Compound & Space group & System & Functional & Result \\
\hline
(112̄0) HfTiP surface & P6̄2m & Hf termination above 3 P and, on the other side, 2 Hf termination above Ti & r2SCAN & average surface formation energy 2.20 J/m2; mean direction-averaged surface stress (tensile positive) 2.0 N/m \\
(001) Zn₃P₂S₈ surface & P4̄n2 & a half-occupied layer of Zn termination above Zn and 2 S & r2SCAN & average surface formation energy 0.43 J/m2; height of occupied surface states above the valence-band maximum (VBM) 0.73 eV; energy separation of unfilled surface states below the conduction-band bottom 0.22 eV; mean direction-averaged surface stress (tensile positive) -0.2 N/m \\
(101) Ca₂MgPt₂ surface & Immm & Mg termination above Ca and, on the other side, Ca termination above 2 Pt & r2SCAN & average surface formation energy 1.06 J/m2; mean direction-averaged surface stress (tensile positive) 1.5 N/m \\
Heusler Co2MnSb & Fm-3m & (111) surface, ending in Mn over Co and, on the other side, ending in Co over Sb & r2SCAN & average surface formation energy 2.08 J/m2; mean direction-averaged surface stress (tensile positive) 1.3 N/m \\